First-principles data

1. hydroxylated monoclinic HfO2(-111) surface with terminal and bridging OH densities of 2.3 and 2.3 nm⁻², respectively, reaction O-H* + Fe(iPr-amd)2 → O-Fe(iPr-amd)* + HiPr-amd (first ligand exchange; iPr-amd = N,N'-diisopropylacetamidinato), cell cross-section 1.31 nm² parallel to the surface: r2SCAN+rVV10 new Fe-O bond length in the product 1.90 Å
2. alpha-cristobalite SiO2 (101) surface, single silanol coverage 4.9 /nm², reaction O-Fe(iPr-amd)* + HCOOH → O-Fe(O2CH)* + HiPr-amd (co-reactant's ligand exchange; following O-H* + Fe(iPr-amd)2 → O-Fe(iPr-amd)* + HiPr-amd; the grafted Fe is bonded to one O and one OH of the surface; iPr-amd = N,N'-diisopropylacetamidinato), cell cross-section 1.63 nm² parallel to the surface: r2SCAN+rVV10 new Fe-O bond length in the product 2.10 Å